Al1 As7 Ga2 In4 (space group C2) (biaxial ε_∥ = -0.8%, (001) plane) was studied in DFT (r2SCAN), where its energy relative to the unstrained cell equals 1.237 meV/atom and its mean in-plane stress, positive in tension equals -0.931 GPa.
Within PET-OMat-S (machine-learned potential), Ge1 Pt1 Sm1 (space group Cmcm) is found to have a volume of 21.1 Å³ per atom.
Ta4RhNi (space group I422) was studied in DFT-PBEsol, where its formation energy equals -0.28 eV per atom.
Al1 N4 Sc1 Y2 (space group C2/m) (uniaxial [010] strain of +2%) was studied in DFT (LDA), where its energy relative to the unstrained cell equals 4.128 meV/atom and its uniaxial stress, positive in tension equals 5.538 GPa.
Within BEEF-vdW, Ge4 Mo1 Ru3 (space group R3) is found to have a density of states within about 0.2 eV of the Fermi level of 0.727 states/eV per atom.
Within DFT-PBEsol, Al6 Co2 Nb1 (space group Fmmm) is found to have a volume of 14.0 Å³ per atom.
Within MACE-MPA-0 (machine-learned potential), Ag2 Al1 Nb3 Ru6 (space group Immm) is found to have a shear modulus (Hill average) of 79.85 GPa, a Young's modulus (Hill average) of 213.7 GPa, a Poisson's ratio (Hill average) of 0.338, a longitudinal speed of sound in a polycrystal of 5.695 km/s, a transverse speed of sound in a polycrystal of 2.816 km/s and an elastic Debye temperature of 377.4 K.
Within DFT (LDA), P4 Sc5 Se1 (space group Immm) is found to have a density of states within about 0.2 eV of the Fermi level of 0.190 states/eV per atom.
Within r²SCAN+D3(BJ), C22H14N2 (space group P21/c) (1 GPa) (remark: without LO-TO splitting) is found to have a highest zone-center phonon frequency of 3564 cm⁻¹.
Within DFT-PBEsol, PtPdNiGa (space group Pmmm) is found to have a volume of 13.4 Å³ per atom.
Pb3 Te4 Zn1 (space group P-43m) was studied in PET-OMat-S (machine-learned potential), where its formation energy equals -0.26 eV per atom.
Co1 Ni3 Se4 (space group P-43m) was studied in PBEsol+SOC, where its net magnetic moment equals 0.17 μB per atom.
La3Au2Sn4 (space group C2/m) was studied in optB88-vdW, where its formation energy equals -0.72 eV per atom.
Ca1 Cu4 In2 Sn1 (space group R-3m) was studied in HSEsol+SOC, where its calculated band gap equals 0.00 eV.
Mo2 Re1 Te8 V1 (space group Imm2) (under biaxial strain of +2% in the (010) plane, other dimensions fixed) was studied in rev-vdW-DF2 (remark: doubtful: the gap is so narrow that the bands may be inverted), where its hole mass (harmonic mean over directions) equals 1.516 m_e.
Cu1 Ni2 Pd2 (space group Cmcm) was studied in hybrid DFT (HSE06) (remark: doubtful: the cell isn't fully relaxed), where its formation energy equals -0.20 eV per atom.
Se2Cl (space group C2/m) was studied in SevenNet-l3i5+D3(BJ) (machine-learned potential), where its formation energy equals -0.19 eV per atom.
Within PET-MAD-S 1.6 (machine-learned potential), Al8 Cu3 Ti1 (space group C222) is found to have a formation energy of -0.01 eV per atom.
C1 Fe6 N2 (space group P-31m) was studied in SevenNet-0 (machine-learned potential), where its bulk modulus equals 223 GPa.
Within BLYP, Br1 Cl5 Cs2 Mn1 (space group I4mm) (parallel spin alignment) is found to have a net magnetic moment of 0.33 μB per atom.
Within DFT (LDA), Hg1 Mg1 Se3 Zn1 (space group Imm2) is found to have a formation energy of -0.67 eV per atom.
Cu2MgCl4 (space group Aem2) (at 2 GPa) was studied in DFT-PBEsol (remark: doubtful), where its hole mass (harmonic mean over directions) equals 1.567 m_e.
Within mBEEF, Ca2 Mg1 O3 (space group P-3m1) is found to have a calculated band gap of 4.81 eV.
Fe1 Ni4 Pd4 (space group I4/mmm) was studied in PBEsol+DMFT, where its calculated band gap equals 0.00 eV.